Calculated properties

When Mg₅CuO₆ (Cmmm) is calculated with PBEsol, the cell volume per atom is 9.3 A^3/atom.
We ran Stillinger-Weber (force field) on wurtzite CdTe (P63mc) and found that its G_Hill is 19.94 GPa, its Hill Young's modulus E_H is 51.76 GPa, its C11 is 70.60 GPa, its C12 is 30.36 GPa, its C13 is 26.98 GPa and its C33 is 73.95 GPa. Experimentally, CdTe (F-43m) has a shear modulus of 14.2 GPa. Experimentally, CdTe (zincblende, F-43m) has a Young's modulus of 37 GPa.